Calculated properties

The $\mathrm{H_{i}}$ defect in orthorhombic Sn$_{2}$CaCs$_{3}$Br$_{9}$ (space group Ima2, #46) was studied in the study of a defect (r2SCAN+rVV10, against HSE06's band edges), where its ΔE$_{f}$ of the defect at midgap under optimal growth conditions for its formation equals 1.27 eV and its H⁺ interstitial formation energy at the valence band edge equals 1.82 eV.
Within the study of a defect (r2SCAN, against HSE06's band edges, with one trapped carrier's self-interaction removed), K on Ba's site in Ba2GaNbO6 (space group Fm-3m) is found to have a ΔE$_{f}$ of the defect at midgap under optimal growth conditions for its formation of 0.01 eV.